Simulation summary

[PBEsol on HSE06 geometries] rutile tin(IV) oxide, pair made of a substitutional Al impurity at the Sn site and a substitutional Sb impurity at the Sn site, charge +1, spin 1/2, about C1 symmetry, nucleus: Sb with 6 O at 1.99 to 2.02 Å, part of the defect, 4.14 Å from the atom with the most spin (remark: the isotropic part lacks core polarization; in a test radical the isotropic part was over 25% off the all-electron value): isotropic ¹²¹Sb hyperfine coupling constant = -11.7 MHz, anisotropic ¹²¹Sb hyperfine constant b (A∥ = a + 2b) = 0.22 MHz